formula & symmetry & system & method & result \\
\hline
Al$_2$SSe$_2$ & I4$_1$md, No. 109 & Sb incorporated on the S sublattice, 1 out of 6 & MACE-MPA-0 (machine-learned potential) & substitutional energy 2.25 eV \\
CuNiIrBa & R3m, No. 160 & - & GGA-PBEsol & density of states N(E) averaged over approximately E$_F$ ± 0.2 eV 0.661 states/eV per atom; average Fermi velocity 2.584 10⁵ m/s; polycrystalline shear modulus in the Voigt-Reuss-Hill approximation 32.89 GPa; Young's modulus (Voigt–Reuss–Hill average) 87.88 GPa; elastic stiffness constant C$_{11}$ 224.3 GPa; elastic stiffness constant C$_{12}$ 92.85 GPa \\